Calculations on the Pt-Sn compound PtSn4 (space group Ccce) (applied [010]–[001] shear of +0.75%) with TM yield an electronic density of states near the Fermi level (within about 0.2 eV) of 0.315 states/eV per atom.
Calculations on Ta3MoC4 (tantalum molybdenum carbide) (space group I4/mmm) with HISS yield an electronic density of states near the Fermi level (within about 0.2 eV) of 0.301 states/eV per atom.
With hybrid DFT (HSE06), we obtain for MAX-phase CGaNb2 (+1.6% axial strain in the [11-20] direction) an electronic density of states near the Fermi level (within about 0.2 eV) of 0.351 states/eV per atom, a strain energy of 2.972 meV atom⁻¹ and a uniaxial stress (tension positive) of 3.654 GPa.
With hybrid DFT (HSE06), we obtain for the Ba-La-Cu compound Ba3LaCu4 (space group P4/mmm) (lattice parameters set to Ba3LaAu4 values) an electronic density of states near the Fermi level (within about 0.2 eV) of 0.770 states/eV per atom.
With MS2, we obtain for CsMnF6 (cesium manganese fluoride) (space group R-3m) (remark: doubtful: the average over energy may be far from the value at the Fermi level itself, and can even change the other way) an electronic density of states near the Fermi level (within about 0.2 eV) of 0.619 states/eV per atom.
Calculations on CGe6Si3 (space group R3m) (under biaxial strain of +2.4% in the (0001) plane) with DFT (r2SCAN) yield an electronic density of states near the Fermi level (within about 0.2 eV) of 0.060 states/eV per atom, a strain energy of 13.69 meV atom⁻¹ and an average in-plane stress (tensile positive) of 4.486 GPa.
With AM05, we obtain for Al2As2In3N3 (space group Cm) an electronic density of states near the Fermi level (within about 0.2 eV) of 0.069 states/eV per atom.
Calculations on the Ca-Pd-Cu compound Ca3PdCu (space group P2_1/m) with DFT (r2SCAN) yield an electronic density of states near the Fermi level (within about 0.2 eV) of 0.447 states/eV per atom.
Calculations on Sr2HfPbSe6 (space group P4mm) with DFT (r2SCAN) yield an electronic density of states near the Fermi level (within about 0.2 eV) of 0.461 states/eV per atom.
Calculations on the Co-Ni compound CoNi2 (space group C2/m) (-3% [010] uniaxial strain, lateral dimensions fixed) with DFT (r2SCAN) yield an electronic density of states near the Fermi level (within about 0.2 eV) of 0.824 states/eV per atom, a spin polarization near the Fermi level of -68.47 % and a maximum local spin moment of 1.874 Bohr magnetons.
Calculations on Ni2CuIn4 (space group R-3m) with AM05 yield an electronic density of states near the Fermi level (within about 0.2 eV) of 0.521 states/eV per atom.
With vdW-DF-C09, we obtain for PbSn2ZnSe4 (space group P2/m) an electronic density of states near the Fermi level (within about 0.2 eV) of 0.069 states/eV per atom.